{"formula": "HfB2", "sg": "P6/mmm", "case": "AlB2-type structure, in shear on (10-10) along [-12-10], other stresses relaxed", "xc": "RPBE", "remark": "the same calculation in r2SCAN missed its lab check", "ideal shear strength (ISS) taken as the first peak in true stress [GPa]": 38.4}
{"formula": "GeTe", "sg": "R3m", "case": "polar rhombohedral structure, in shear on (01-1-1) along [10-11], other stresses relaxed", "xc": "PBEsol", "remark": "the same calculation in r2SCAN missed its lab check; the functionals may not fail in the same way; the crystal gives way abruptly", "ideal shear strength (ISS) taken as the first peak in true stress [GPa]": 0.35}
{"formula": "AlSb", "sg": "F-43m", "case": "in shear on (111) along [1-10], other stresses relaxed", "xc": "HSE06 on r2SCAN geometries", "remark": "the same calculation in r2SCAN missed its lab check; a rough estimate, from a coarse k-mesh", "ideal shear strength τ_max (estimated at the strain where the r2SCAN stress peaks) [GPa]": 5.44}
{"formula": "ZnO", "sg": "P63mc", "case": "wurtzite structure, under a constant hydrostatic pressure of 4 GPa, in shear on (0001) along [1-100], other stresses relaxed, stress and strain counted from the hydrostatic state", "xc": "RPBE", "remark": "not checked against measurements", "ideal shear strength (ISS) taken as the first peak in true stress [GPa]": 7.54, "γ_eng at τ_peak [%]": 33.4}
{"formula": "Ge", "sg": "Fd-3m", "case": "ordered alloy with Pb substituting for 1 of 16 Ge atoms, neutral Ge15Pb cell of symmetry F-43m, in shear on (111) along [11-2], other stresses relaxed", "xc": "PBEsol", "remark": "not checked against measurements; earlier instabilities weren't tested", "ideal shear strength (ISS) taken as the first peak in true stress [GPa]": 3.77, "γ_eng at τ_peak [%]": 24.5, "change in ideal shear strength relative to the pure host [%]": -20.4}
{"formula": "VAl3", "sg": "I4/mmm", "case": "D022 structure, in shear on (001) along [110], other stresses relaxed", "xc": "RPBE", "remark": "the same calculation in r2SCAN missed its lab check; in r2SCAN an instability sets in before the peak", "ideal shear strength (ISS) taken as the first peak in true stress [GPa]": 15.1}
{"formula": "CoSi2", "sg": "Fm-3m", "case": "fluorite-type structure, in shear on (111) along [11-2], other stresses relaxed", "xc": "r2SCAN", "remark": "this method missed its lab check; in r2SCAN an instability sets in before the peak", "ideal shear strength (ISS) taken as the first peak in true stress [GPa]": 20.5, "ratio of ideal shear strength to shear modulus": 0.329}
{"formula": "Pt2Si", "sg": "I4/mmm", "case": "in shear on (011) along [11-1], other stresses relaxed", "xc": "RPBE", "remark": "the same calculation in r2SCAN missed its lab check; the crystal gives way abruptly", "ideal shear strength (ISS) taken as the first peak in true stress [GPa]": 3.08}
{"formula": "ZnSe", "sg": "F-43m", "case": "in shear on (111) along [1-10], other stresses relaxed", "xc": "r2SCAN", "remark": "this method missed its lab check", "ideal shear strength (ISS) taken as the first peak in true stress [GPa]": 5.12, "ratio of ideal shear strength to shear modulus": 0.222}
{"formula": "RuO2", "sg": "P4_2/mnm", "case": "rutile-type structure, in shear on (110) along [001], other stresses relaxed", "xc": "RPBE", "remark": "the same calculation in r2SCAN missed its lab check; in r2SCAN an instability sets in before the peak; the crystal gives way abruptly", "ideal shear strength (ISS) taken as the first peak in true stress [GPa]": 23.7}
{"formula": "Ru2Al3", "sg": "I4/mmm", "case": "Os2Al3-type structure, in shear on (110) along [1-10], other stresses relaxed", "xc": "PBEsol", "remark": "the same calculation in r2SCAN missed its lab check", "ideal shear strength (ISS) taken as the first peak in true stress [GPa]": 14.3}
{"formula": "ZnS", "sg": "P6_3mc", "case": "wurtzite structure, in shear on (0001) along [1-100], other stresses relaxed", "xc": "HSE06 on r2SCAN geometries", "remark": "the same calculation in r2SCAN missed its lab check", "ideal shear strength τ_max (estimated at the strain where the r2SCAN stress peaks) [GPa]": 6.01}
{"formula": "GaAs", "sg": "F-43m", "case": "ordered alloy with Mn on 1 of 8 Ga sites, neutral Ga7MnAs8 cell of symmetry F-43m, in shear on (111) along [11-2], other stresses relaxed", "xc": "HSE06 on r2SCAN geometries", "remark": "not checked against measurements; a rough estimate, from a coarse k-mesh; earlier instabilities weren't tested", "ideal shear strength τ_max (estimated at the strain where the r2SCAN stress peaks) [GPa]": 5.78}
{"formula": "ZrAl3", "sg": "I4/mmm", "case": "D023 structure, in shear on (001) along [110], other stresses relaxed", "xc": "r2SCAN", "remark": "this method missed its lab check", "ideal shear strength (ISS) taken as the first peak in true stress [GPa]": 13.6, "ratio of ideal shear strength to shear modulus": 0.146}
{"formula": "PtAl2", "sg": "Fm-3m", "case": "fluorite-type structure, in shear on (001) along [110], other stresses relaxed", "xc": "PBEsol", "remark": "the same calculation in r2SCAN missed its lab check; in r2SCAN an instability sets in before the peak; the crystal gives way abruptly", "ideal shear strength (ISS) taken as the first peak in true stress [GPa]": 9.31}
{"formula": "AuSn", "sg": "P6_3/mmc", "case": "NiAs-type structure, in shear on (10-10) along [-12-10], other stresses relaxed", "xc": "PBEsol", "remark": "the same calculation in r2SCAN missed its lab check; in r2SCAN an instability sets in before the peak", "ideal shear strength (ISS) taken as the first peak in true stress [GPa]": 3.18}